DFT results

cubic CoRu3 (space group Pm-3m, #221) was studied in r2SCAN+DMFT at 600 K with a fixed double counting, paramagnetic, with an assumed rate for phonons (remark: with mostly assumed scattering), where its dc resistivity ρ at T = 600 K (DMFT) equals 10 μΩ cm and its DMFT Seebeck coefficient at 600 K equals 1.2 μV K⁻¹.
cubic Fe6Ga2B (space group Fm-3m, #225) (double counting: fixed, bands: r2scan, kelvin: 600) was studied in r2SCAN+DMFT at 600 K with a fixed double counting, paramagnetic, with an assumed rate for phonons, where its dc resistivity ρ at T = 600 K (DMFT) equals 110 μΩ cm.